Simulation summary

According to r2SCAN+rVV10, an N atom (in C10H24MoN3; bonded to C and Mo; one of 2 alike) of the adsorbed product of the step Si-H* + Mo(NtBu)2(NMe2)2 → Si-Mo(NtBu)2(NMe2)* + HNMe2 on Si(100)-(2×1), with one H on each dimer atom (coverage 0.85 per nm²) (remark: the product may have lower forms) has a r(N-C) of 1.45 Å, a r(N-Mo) of 1.76 Å and a height above the topmost non-hydrogen atom of the adsorbate-free surface of 3.1 Å.

At the PBEsol level, Ca/Zr co-substituted wurtzite GaN with cation-site fractions of 25% Ca and 25% Zr (stress-free, Ga24Ca12Zr12N48 SQS supercell, one configuration) (remark: not checked against measurements) shows a longitudinal acoustic velocity along c (open circuit) of 5.89 km/s.